Calculated properties

* low-density amorphous InGaZnO₄ (5.24 g/cm³), O atom (bonded to 2 Ga and 1 Zn; 2.82 Å from the defect) at an O vacancy (charge +2; the missing O was bonded to 2 Ga and 1 Zn; nearest metals Ga at 2.2 Å, Zn at 2.3 Å, Ga at 2.6 Å, Zn at 3.0 Å and Ga at 3.3 Å): r2SCAN (remark: not checked against measurements; a learned potential made the glass; the structure isn't a minimum in HSE06; includes a lasting rearrangement of the glass; without the cell's charged background, about 0.2 eV higher per unit of positive charge; with the core hole its sign may differ) initial-state O 1s core-level binding energy shift relative to the O average in the defect-free film 0.08 eV, O 1s binding energy shift in the initial-state approximation, relative to the same atom without the defect -0.27 eV